First-principles data

Q: What does PET-OMat-S (machine-learned potential) give for MgAs₂TiS₆ (R3)?
A: The cell volume per atom is 22.3 Å³ per atom.

Task: estimate the PBE result for molybdenum sulfide (MoS₃) (Pm-3m).
Answer: cell volume per atom 25.7 Å³ per atom

Q: What does PBEsol give for TaSi₃C₂Ge₂ (Pm) (-0.8% uniaxial strain parallel to [100])?
A: The density of states within about 0.2 eV of the Fermi energy is 0.179 states/eV per atom.

Task: estimate the MACE-MPA-0 (machine-learned potential) result for Cs₂SiBrI₅ (I4mm).
Answer: ΔH_f -1.04 eV atom⁻¹

Q: What does PBE+U give for intermetallic SrEuSn₃ (Pnna)?
A: The ΔH_f is -0.49 eV atom⁻¹.

Task: estimate the RPBE result for Rb₅Br₄I (P4/mmm) (under an applied pressure of 1.5 GPa).
Answer: calculated VBM–CBM gap 3.77 eV

Task: estimate the r2SCAN+D4 result for CuAu-I ordered InGaAs2 (P-4m2).
Answer: calculated direct band gap 0.358 eV
Measurements on Ga0.5In0.5As (alloy, F-43m) find a band gap of 0.75 eV.

Q: What does Stillinger-Weber (force field) give for Cd₂Zn₂S₃Se (P3m1)?
A: The minimum optical phonon frequency ω_min at the Γ point (imaginary modes negative) is 63.05 cm^-1.

Task: estimate the PBE+D3(BJ) result for SiO2 (P6222) (+2% biaxial strain in the (0001) plane, other dimensions held).
Answer: strain-induced change in total energy 8.773 meV/atom and average in-plane stress (tensile positive) 5.027 GPa

Task: estimate the PBE result for Ba3TaTi2O9 (P4/mmm) (+1.5% uniaxial strain along [110]) (remark: doubtful).
Answer: density of states within about 0.4 eV of the Fermi energy 0.199 states/eV per atom

Task: estimate the PBE result for barium zinc oxide (BaZnO₂) (P3m1) (under an applied pressure of 0.5 GPa).
Answer: lattice constant a 3.761 Å, length of lattice vector c 6.195 Å, density ρ 5.136 g/cm^3 and average nearest-neighbor distance ⟨d_NN⟩ 2.132 Å

Q: What does r2SCAN give for beryllium zinc sulfide (BeZn₃S₄) (P3m1) ((11-20) plane strained biaxially by +1%)?
A: The perpendicular strain ε_⊥ along the (11-20) normal is -0.759 %.